We ran DFT (PBEsol) on Al incorporated on the Fe sublattice in FeCo2Ga (space group Fm-3m) (1 in 8) and found that its substitutional energy is -0.77 eV.
We ran MACE-MPA-0 (machine-learned potential) on S incorporated on the N sublattice (site 1 of 2) in Sc2Hf3NbN6 (space group C2/m) (1 in 18) and found that its substitutional energy is 2.08 eV.
When Cd incorporated on the Mg sublattice (next to 4 In and 8 Mg) in ordered Mg3In0.5Al0.5 (space group P4/mmm) (1 in 24) is calculated with HSE06 hybrid DFT, the substitutional energy is -0.02 eV.
We ran DFT (PBEsol) on Ca incorporated on the Ba sublattice in Ba2SrAu (space group P4/mmm) (1 in 16) and found that its substitutional energy is 0.05 eV.
We ran PET-OMAD-S (machine-learned potential) on Te incorporated on the Cl sublattice in Sr2CuO2Cl2 (strontium copper oxychloride) (space group I4/mmm) (1 in 10) and found that its substitutional energy is 3.47 eV.
We ran DFT (PBEsol) on In incorporated on the Sn sublattice in Zn2SnGeAs4 (space group I-4) (1 in 5) (remark: doubtful) and found that its substitutional energy is 0.14 eV.
We ran r2SCAN meta-GGA on I substituting for Br in rock-salt RbBr (space group Fm-3m) (1 in 16) and found that its substitutional energy is 0.55 eV.
We ran optB88-vdW on Bi incorporated on the Ta sublattice in Ta2N (ditantalum nitride) (space group P-31m) (1 in 18) (remark: doubtful: it includes the strain energy of another functional's geometry) and found that its substitutional energy is 5.57 eV.
When Pd incorporated on the Cd sublattice in zinc-blende cadmium sulfide (1 in 16) is calculated with DFT-LDA (remark: doubtful: it includes the strain energy of another functional's geometry), the substitutional energy is 2.40 eV.
When Cs incorporated on the Ba sublattice in Ba2WInO6 (space group Fm-3m) (1 in 8) is calculated with PET-MAD-S 1.6 (machine-learned potential), the substitutional energy is 1.28 eV.
When Te incorporated on the Si sublattice (site 2 of 2) in α-silicon nitride (space group P31c) (1 in 12) is calculated with TM (remark: doubtful: it includes the strain energy of another functional's geometry), the substitutional energy is 7.80 eV.
We ran r2SCAN meta-GGA on Al incorporated on the Ge sublattice in TiMoSiGe (space group Pmm2) (1 in 8) and found that its substitutional energy is 0.07 eV.